Task: estimate the r2SCAN+rVV10 result for a surface O atom (bonded to 2 Hf, and to C of the adsorbate; 0.6 Å below the adsorbate-free surface's top heavy atom) beside intact adsorbed CoCp(CO)2 on hydroxylated monoclinic HfO2(-111), with 2.3 terminal OH and 2.3 bridging OH per nm² (coverage 0.76 per nm²) (remark: a bond of the surface opens).
Answer: shortest bond length O-Hf 2.16 Å, longest bond length O-Hf 2.30 Å and bond length O-C (to the adsorbate) 1.34 Å